When HfZrTi₂O₈ (C222) is calculated with PBEsol+U (remark: doubtful: it includes the strain energy of another functional's geometry), the HfTi₃O₈–HfZr₃O₈ mixing energy (C222 endmembers as reference) is 9.022 meV/atom.